Simulation summary

shorted parallel-plate capacitor made of (0001)-oriented WZ Al0.67Sc0.33N and (111)-oriented, titanium-terminated TiN electrodes, 8 cation planes thick, ordered alloy with zigzag chains of the rarer cation, rock-salt TiN strained to fit the film, single domain, with Ga in place of all the outermost cations at its top interface, polarized toward the top interface, at the interface that the polarization points toward; r2SCAN+rVV10 (remark: not checked against measurements; the electrode is strained by up to 5.6%; an interface reacted; the film reconstructed here); areal density of contacts between nitrogen in the film and titanium in the electrode 32.6 per nm²; min. contact length (film N to electrode Ti) 2.07 angstrom; average N(film)–Ti(electrode) bond length 2.07 angstrom; areal density of contacts between gallium in the film and titanium in the electrode 25.3 per nm²; min. contact length (film Ga to electrode Ti) 2.58 angstrom; average Ga(film)–Ti(electrode) bond length 2.85 angstrom